DFT results

compound, space group, case, functional, result
(100) tetragonal Ag2GeHgSe4 surface, I-42m, film 14.7 angstroms in thickness, r2SCAN, ionization potential (IP) 6.06 eV
ZrTiPd, P4/mmm, -, PET-OMAD-S (machine-learned potential), lowest optical phonon frequency at Γ (imaginary shown as negative) 88.20 cm⁻¹